Calculated properties

Formula, Space group, Case, Theory, Remark, Result
α-Al2O3, -, "Al-site vacancy (VAl), charge -1, spin 1, about C1 symmetry, nucleus: O with 3 Al at 1.76 to 1.86 Å, 2.82 Å from the atom with the most spin", hybrid DFT (HSE06), -, isotropic ¹⁷O hyperfine coupling a -1.42 MHz; axial ¹⁷O hyperfine coupling b (A∥ = a + 2b) -1.97 MHz; quadrupole coupling eQVzz/h of ¹⁷O 2.82 MHz; field-gradient asymmetry η 0.64; net spin on the atom (in its Voronoi cell) 0.021 electrons; net s spin on the atom (in its PAW sphere) 0.001 electrons
cobalt silicide CoSi2, "Fm-3m, cubic", Ge interstitial (Ge(i)), DFT (PBEsol), not checked against measurements, "formation energy relative to that of Ge's most stable site (extreme Co-rich limit, where a native defect costs no energy) 3.16 eV; formation energy relative to that of Ge's most stable site (extreme Si-rich limit, where a native defect costs no energy) 2.93 eV; formation energy relative to that of Ge's most stable site (chemical potentials midway between their two extremes) 2.94 eV"
clean copper (111) surface, -, "reaction Hhfac → C5HF6O2* + H* (by C-H scission; Hhfac = hexafluoroacetylacetone (enol)), surface cell area 0.88 nm², p = 10 Pa", transition-state theory on optB88-vdW//r²SCAN+rVV10, r2SCAN+rVV10 missed its lab check on sticking probabilities; with estimated vibrations, log10 of the rate constant of the reaction from the adsorbed state in s⁻¹ (250 °C) 2.4
"TS2 (aqueous Ge–Si cleavage by H2F3⁻, Ge(SiH3)(OH)2-SiH3 cluster model of SiGe)", -, "3 further explicit waters, etchant at 1 mol/L, direct path with no adduct; at this point: 2 H transfers", ωB97M-V/SMD//B3LYP-D4, -, intrinsic atomic orbital charge on the central Ge 1.39 e; intrinsic atomic orbital charge on the leaving Si -0.11 e
4H-SiC, -, "H-H pair (H(i)–H(i)), total spin moment of 1 μB in the -1 charge state and 0 μB in the -2 charge state", hybrid DFT (HSE06), "one charge is never the lowest (negative U); the pair isn't bound at some charges; the carrier changes its orbital on the way; such barriers missed their lab check, and real ones can be far lower", classical capture barrier from the configuration-coordinate curves (electron capture at charge -1) 0.22 eV; Marcus capture barrier (electron capture at charge -1) 0.29 eV; Marcus capture barrier (hole capture at charge -2) 0.29 eV
α-PbO2-type TiO2 with 2 Al and 2 Ta both substituting for Ti per 8 formula units, -, "lowest-energy configuration found, zero stress", DFT (LDA), the same calculation in r2SCAN+rVV10 missed its lab check; these methods wrongly put other TiO2 phases below rutile; the α-PbO2-type cell's phonons weren't tested, energy relative to the rutile phase -67.8 meV per formula unit
α-quartz SiO2, -, "F-Mg pair (FO–MgSi), C1-symmetric defect with net charge -1", HSE06 at r²SCAN's lattice, -, bond length F-Si (at the defect) 1.604 Å
amorphous In-Ga-Zn oxide (In:Ga:Zn = 1:3:6), -, metal with a share of the trapped electrons at interstitial H (charge -1; with two electrons trapped on metals), HSE06 ΔSCF on r²SCAN geometries, "not checked against measurements; a learned potential made the glass; without the cell's charged background, about 0.2 eV higher per unit of positive charge; some sites include a lasting rearrangement of the glass; most sites are probably less stable than at charge +1", "core-level Ga 2p binding-energy shift (relative to its element's mean in the defect-free film, mean over 5 sites where that is Ga) -0.43 eV; core-level Ga 2p binding-energy shift (relative to its element's mean in the defect-free film, lowest of 5 sites where that is Ga) -0.54 eV; core-level Ga 2p binding-energy shift (relative to its element's mean in the defect-free film, highest of 5 sites where that is Ga) -0.33 eV"
free pair of neutral arsenic and lanthanum atoms, -, "lowest state found, V(r)/(Z_1Z_2e²/4πε_0r)", scalar-relativistic r²SCAN, not checked against measurements, screening function (0.7 Å apart) 0.0227; screening function (0.8 Å apart) 0.0156; screening function (0.9 Å apart) 0.0109; screening function (1 Å apart) 0.00788
RuF2 adsorbed on the Ru (0001) facet, -, -, optB88-vdW//rev-vdW-DF2, the same calculation in rev-vdW-DF2 missed its lab check, "formation energy (against Ru(s), HF(g) and H2(g)) 0.07 eV"
removal of one fluorine atom from an isolated ZrOF2 molecule to leave ZrOF, -, -, PBE0-D3(BJ)//ωB97X-D3(BJ), not checked against measurements, bond dissociation energy at 0 K 6.35 eV
bare Mo(110), -, "3-hexyne adsorbed, 1.12 nm² cell", RPBE//r²SCAN+rVV10, not checked against measurements, molecular adsorption energy (negative if bound) -2.60 eV
"β-Si3N4(0001) (NH2: 6.0 nm⁻², NH: 6.0 nm⁻²)", -, "band of the antisymmetric C-H stretch of CH3 bonded to O (mixed with the symmetric C-H stretch of CH3 bonded to C; 2 modes per cell) at the reacting site after the step N-H* + Hf(MeCp)2Me(OMe) → N-Hf(MeCp)2(OMe)* + CH4, cell area 1.5 nm²", rev-vdW-DF2, the product may have lower forms, mean length of the stretching bonds 1.106 Å
clean C54-TiSi2(001), -, "surface Si atom (bonded to 2 Si and 3 Ti, and to 2 C of the adsorbate; 0.1 Å below the adsorbate-free surface's top heavy atom) beside intact adsorbed CoCp(CO)2, adsorbed at a surface density of 0.64 × 10¹⁴ per cm²", RPBE ΔSCF on r²SCAN+rVV10 geometries, "its lab check passed, but had no case like this; the thin slab distorts; the surface is metastable, as it has a lower form; at best metastable, as a reacted form is lower; a bond of the surface opens", "core-level Si 2p3/2 binding energy (from the Fermi level, calibrated to one measured line) 99.57 eV; core-level Si 2p3/2 binding-energy shift (relative to the substrate's own line) 0.49 eV"
As_2O≡Ga• near Al2O3 on cation-terminated In0.5Ga0.5As(001), -, "0.5 Å into the In0.5Ga0.5As from interface 2, the lower cation-terminated (001) face of In0.5Ga0.5As against Al2O3, total charge +1, reaction: Ga-H + H on an anion → bare Ga + H2", hybrid DFT (HSE06), one path at one site in one model; not checked against measurements, forward barrier 0.91 eV; reverse barrier 0.30 eV; reaction energy (final less initial state) 0.61 eV
InGaZnO4 quenched into the amorphous state at 3 K ps⁻¹, -, "O atom (neighbours Ga at 1.82 Å (which has 4 O), Zn at 1.89 Å (3 O), In at 2.23 Å (6 O); 2.67 Å from the defect) at an O vacancy (charge 0; the missing O was bonded to 1 Ga and 2 Zn; nearest metals Zn at 1.5 Å, Ga at 1.7 Å, Zn at 1.9 Å, Zn at 3.2 Å and Zn at 3.5 Å)", LAK with a full core hole on r²SCAN geometries, such values missed their lab check; a learned potential made the glass, shift of the onset of the O K-edge absorption (relative to the same atom without the defect) -0.25 eV; shift of the centroid of the O K-edge absorption (relative to the same atom without the defect) -0.06 eV
NiF adsorbed on Ni/Si-terminated NiSi(010) (axes b < a < c), -, -, optB88-vdW//rev-vdW-DF2, the same calculation in rev-vdW-DF2 missed its lab check, "formation energy (against Ni(s), HF(g) and H2(g)) -0.76 eV"
oxidation of the Ge–H bond in Ge(OH)3-H by peracetic acid in aqueous solution, -, "3 additional explicit water molecules, 1 M etchant, stepwise oxidation", B3LYP-D4/C-PCM, "this method missed its lab check; B3LYP-D4 and ωB97M-V disagree, so the saddle may be misplaced; ωB97M-V's barriers for Ge and SiGe are far above those from measured etch rates", Gibbs energy rise at 25 °C (between the two points that set ωB97M-V's barrier) 99.8 kJ/mol
crystalline ScF3, Pm-3m, etch reaction ScF3(s) + 3 Hacac(g) → Sc(acac)3(g) + 3 HF(g), rev-vdW-DF2//r²SCAN+rVV10, only r2SCAN+rVV10 has a lab check's verdict, overall reaction energy per atom removed 2.29 eV
ordered Hf0.5Zr0.5O2, "Pc, monoclinic", "Ti at the Hf position (TiHf), polar orthorhombic phase, Hf and Zr in alternate (001) planes, charge -1, spin 1/2, about C1 symmetry, nucleus: Zr with 7 O at 2.05 to 2.25 Å, 3.42 Å from the atom with the most spin", r²SCAN on HSE06 geometries, hardly checked against measurements for such a metal; the isotropic part lacks core polarization; in a test radical the isotropic part was over 25% off the all-electron value, axial ⁹¹Zr hyperfine coupling b (A∥ = a + 2b) 0.21 MHz
surface reaction CH2CO(ads) + O(ads) → CHCO(ads) + OH(ads) on Ir(111), -, -, r²SCAN+rVV10//rev-vdW-DF2, not checked against measurements, reaction energy (each species adsorbed separately) 0.12 eV
"wurtzite Al0.67Sc0.33N with substitutional Be on 6.25% of cations, charge-compensated by N vacancies on 2.08% of the N sublattice", -, "fully relaxed, single Al29Sc16Be3N47 SQS", hybrid DFT (HSE06), -, longitudinal sound speed along c at open circuit 8.80 km/s
H interstitial in amorphous In-Ga-Zn-O (In:Ga:Zn = 5:1:3), -, "O–(2 In, 2 Zn) sites, mean value", DFT (r2SCAN), a learned potential made the glass; not checked against measurements, energy relative to the average O site (charge +1) -0.01 eV
clean Si(111)-2×2 with adatoms, -, "band of the wag of SiH2 bonded to C and Si (mixed with the rock of CH3 bonded to Si; Si-C stretch of CH3 bonded to Si; one mode per cell) at the reacting site after the step SiH3CH3(g) → SiH2CH3* + H* (at an adatom and the nearest rest atom (bare Si and bare Si)), cell area 1.5 nm²", DFT (PBEsol), "not checked against measurements; the product may have lower forms; rough, from few k-points", "infrared intensity (per cell, summed over both in-plane directions) 2.3 km/mol"